DFT results

the reaction RhCl3* + H* → RhCl2* + HCl* on Si-terminated MnP-type RhSi(011) (axes b < a < c) precovered with 15.2 H per nm² (supercell area of 1.58 nm²) was studied in rev-vdW-DF2 (remark: the barrier may be too low, as DFT didn't follow the whole path; a lower path may have been missed), where its Rh-Cl distance in the transition state (breaking bond) equals 3.16 Å, its Cl-H distance in the transition state (forming bond) equals 1.53 Å, its magnitude of the transition state's imaginary frequency (rigid slab) equals 495 cm-1, its net Bader charge on the adsorbate in the transition state equals -1.11 e and its zero-point correction to the forward barrier equals -0.11 eV.